Calculated properties

At the GGA-PBEsol level, In at the Al position in Nb₂AlC MAX phase (substituted fraction x = 1/8) shows a substitution energy of 0.44 eV.
According to DFT-LDA, cubic LaLu₃N₄ [Pm3̄m] has a calculated band gap of 0.00 eV.
According to DFT-LDA, the (100) surface of Ni2AlBi [Pmn21] (5.9 Å film) has a surface energy of 1.33 J/m2.
According to MACE-MPA-0 (machine-learned potential), tetragonal Ti₃NbN₄ [P4/mmm] (remark: without LO-TO splitting) has a top optical phonon of 522 cm-1.
According to MS2, indium antimonide-I(110) (11.5 Å thick film) has an electron affinity of 3.99 eV. As measured, it has an electron affinity of 4.59 eV (single crystal, (110) face, photoelectric threshold minus gap).
At the MACE-MPA-0 (machine-learned potential) level, Cl at the O position in tetragonal Cd₂ZrO₄ [I4₁/amd] (substituted fraction x = 1/16) shows a substitution energy of 1.39 eV.
According to revPBE, rhombohedral Si₂CGe(112̄0) [R3m] (3.5 Å thick film) has an ionization energy of 4.61 eV.
According to GGA-PBE, Pd at the Ni position in rhombohedral TiNiSi₄ [R3̄m] (substituted fraction x = 1/4) (remark: doubtful: it includes the strain energy of another functional's geometry) has a substitution energy of 0.71 eV.
At the rigid-ion Morse (force field) level, monoclinic ordered Mg₀.₇₅Zn₀.₂₅O(010) [C2/m] (4.5 Å thick film) shows a surface energy of 2.03 J/m2.
According to GGA-PBE, Sn3S4Te2 [P3m1] (remark: doubtful: it includes the strain energy of another functional's geometry) has an energy of formation of -0.19 eV/atom.
At the MACE-MPA-0 (machine-learned potential) level, tetragonal MoGeSi [I4mm] shows a bulk modulus of 189 GPa.
At the GGA-PBEsol level, costibite cobalt antimony sulfide(100) (8.9 Å thick film) shows a mean distance to the nearest neighbour of 2.233 Å, a distance between the film's outermost nuclei of 7.218 Å and a shortest distance between two atoms of 2.077 Å.
According to GGA-PBE, a neutral Ti interstitial in HfZrTi2O8 [Pm] (24-atom cell) (remark: doubtful: the moment doesn't fit the electron count, so bands are partly filled on this k-mesh) has a net spin moment of the cell of 1.778 μB and a largest spin moment on one atom of 0.882 μB.
At the HSE06 hybrid DFT level, a neutral Ge monovacancy in tetragonal HfZrGeTiO₈ [I4̄] (periodic cell with 60 atoms) (remark: doubtful) shows a calculated widest gap near the Fermi level of 2.180 eV.
At the GGA-PBE level, monoclinic ordered GaP₀.₅As₀.₅ [Cm] shows a calculated widest gap near the Fermi level of 0.806 eV and a calculated gap between filled and empty levels of 0.806 eV. Measurements on GaP0.5As0.5 (alloy, F-43m) find a band gap of 2.05 eV.
At the GGA-PBEsol level, the (112̄0) surface plane of trigonal SiC (silicon carbide) [P3m1] (9.3 Å thick film) shows a work function of 4.82 eV. Experiment gives SiC (phase not stated) a work function of 3.5 eV (thermionic emission).